At the r²SCAN on HSE06 geometries level, a C_i-Mg_Si pair in 4H-silicon carbide (4H polytype, charge +1, spin 1/2, on the quasi-cubic site of Si, about Cs symmetry, nucleus: C with 1 C at 1.52 Å and 3 Si at 1.91 to 1.95 Å, 1.52 Å from the atom with the most spin) shows a Voronoi atomic spin population ρ of 0.060 electrons. According to r²SCAN on HSE06 geometries, a Nb_Hf-F_O pair in monoclinic hafnium oxide (P21/c) (charge +1, spin 1/2, on the O site with 3 Hf at a mean 2.08 Å, about C1 symmetry, nucleus: Hf with 7 O at 2.03 to 2.28 Å, 3.35 Å from the atom with the most spin) has a Voronoi atomic spin population ρ of 0.002 electrons. According to DFT-HSE06, a S_Si-Au_Si pair in diamond cubic silicon (charge +1, spin 1, about C3v symmetry, nucleus: Si with 4 Si at 2.35 to 2.36 Å, 5.93 Å from the atom with the most spin, mean of 6 alike) (remark: the ground state is unsure) has a Voronoi atomic spin population ρ of 0.035 electrons, a l = 0 projected spin population in the atom's PAW sphere of 0.003 electrons, a p contribution to the site's PAW-sphere spin magnetisation of 0.014 electrons and an atomic d spin population ρ_d (PAW sphere) of 0.001 electrons. According to DFT-HSE06, Ga on Hf's site next to W on Hf's site in HfZrO4 (Pc) (polar orthorhombic phase, Hf and Zr in alternate (001) planes, charge -2, spin 3/2, about C1 symmetry, nucleus: Ga with 6 O at 1.93 to 2.19 Å, part of the defect, 3.52 Å from the atom with the most spin) has a Voronoi atomic spin population ρ of 0.006 electrons, a l = 0 projected spin population in the atom's PAW sphere of 0.005 electrons, a p contribution to the site's PAW-sphere spin magnetisation of 0.003 electrons and an atomic d spin population ρ_d (PAW sphere) of 0.001 electrons. At the PBEsol on HSE06 geometries level, a Mg_Al-Be_Al pair in wurtzite aluminum nitride (charge -1, spin 1/2, about Cs symmetry, nucleus: Al with 4 N at 1.87 to 1.92 Å, 2.79 Å from the atom with the most spin) shows a Voronoi atomic spin population ρ of -0.003 electrons. According to r²SCAN on HSE06 geometries, La on Al's site next to Zr on Al's site in alpha-Al2O3 (R-3c) (charge +2, spin 1/2, about C1 symmetry, nucleus: La with 11 O at 2.13 to 3.07 Å, part of the defect, 4.13 Å from the atom with the most spin) has a Voronoi atomic spin population ρ of 0.035 electrons.